Simulation summary

tetragonal Co₅Pd₂Pt₃ (P4/mmm), Fe at the Co position (Fe_Co) (next to 4 Co and 8 Pt), 4% Fe by r2SCAN => density of states within about 0.4 eV of the Fermi level 0.845 states/eV per atom, spin polarisation near the Fermi level -65.51 %, net spin moment of the cell 61.3 μB, largest spin moment on one atom 3.285 μB
orthorhombic Hf₃In₂Ir₂PdZn (Amm2) by r2SCAN => density of states within about 0.4 eV of the Fermi level 0.449 states/eV per atom
NaBi2 (Fd-3m), K substituting for Na, 25% K by AM05 (remark: doubtful) => density of states within about 0.4 eV of the Fermi level 0.401 states/eV per atom
HfTi2B4 (Immm), Zr substituting for Ti, 1 in 10 by PBEsol => density of states within about 0.4 eV of the Fermi level 0.388 states/eV per atom
tetragonal CoIrW₂ (P4/mmm), neutral Co-site vacancy (V_Co), 32-atom cell by r2SCAN => density of states within about 0.4 eV of the Fermi level 0.589 states/eV per atom
rock-salt niobium carbide (Fm-3m), Cr at the Nb position (Cr_Nb), 1 in 16 by PBEsol => density of states within about 0.4 eV of the Fermi level 0.404 states/eV per atom, spin polarisation near the Fermi level 5.89 %, largest spin moment on one atom 1.401 μB
hexagonal GaMg₂ (P6₃/mmc) by PBEsol => density of states within about 0.4 eV of the Fermi level 0.403 states/eV per atom
hexagonal Cu₃Sn (P6₃/mmc), Mn at the Cu position (Mn_Cu), 16.7% Mn by HSE06 => density of states within about 0.4 eV of the Fermi level 0.207 states/eV per atom, spin polarisation near the Fermi level -4.28 %, net spin moment of the cell 4.399 μB, largest spin moment on one atom 4.328 μB
hexagonal Cu₆InSn (P-6m2), Ni at the Cu position (Ni_Cu) (site 2 of 2), 1 in 18 by PBEsol (remark: doubtful) => density of states within about 0.4 eV of the Fermi level 0.305 states/eV per atom
rhombohedral MoN₂Zr (R-3), neutral Mo-site vacancy (V_Mo) (site 1 of 2), 48-atom cell by WC => density of states within about 0.4 eV of the Fermi level 0.333 states/eV per atom
hexagonal CaPt₄Sn₂Y (P-6m2) by r2SCAN+SOC => density of states within about 0.4 eV of the Fermi level 0.466 states/eV per atom
monoclinic AgAuS₈V₄ (Cm) by r2SCAN => density of states within about 0.4 eV of the Fermi level 0.577 states/eV per atom, energy of mixing from V2AuS4 and V2AgS4 in the Imm2 structure -2.728 meV/atom